transition-state theory on RPBE//r²SCAN+rVV10 predicts that the reaction O-Mg(EtCp)* + O3 → O-Mg(EtCpO3)* (oxidant's insertion; following O-H* + Mg(EtCp)2 → O-Mg(EtCp)* + EtCpH; the grafted Mg is bonded to one O and one OH of the surface) on α-cristobalite SiO2(101) with 4.9 single silanols per nm² (1.63 nm² cell) (remark: not checked against measurements; one determinant describes ozone poorly) has a log rate (base 10, s⁻¹ per free site) with the gas at 1 Torr as the initial state, at 100 °C of -9.1, a log rate (base 10, s⁻¹ per free site) with the gas at 1 Torr as the initial state, at 200 °C of -7.0, a log rate (base 10, s⁻¹ per free site) with the gas at 1 Torr as the initial state, at 300 °C of -5.6 and a log rate (base 10, s⁻¹ per free site) with the gas at 1 Torr as the initial state, at 400 °C of -4.5.
transition-state theory on RPBE//r²SCAN+rVV10 gives the reaction Ge-H* + InMe3 → Ge-Me* + InHMe2 (ligand's swap with surface hydrogen) on germanium (100)-(2×1) surface, dimer dangling bonds each saturated by one H (surface supercell of 1.28 nm²) (remark: not checked against measurements) a log rate (base 10, s⁻¹ per free site) with the gas at 1 Torr as the initial state, at 100 °C of -22.9, a log rate (base 10, s⁻¹ per free site) with the gas at 1 Torr as the initial state, at 200 °C of -18.1, a log rate (base 10, s⁻¹ per free site) with the gas at 1 Torr as the initial state, at 300 °C of -14.9 and a log rate (base 10, s⁻¹ per free site) with the gas at 1 Torr as the initial state, at 400 °C of -12.7.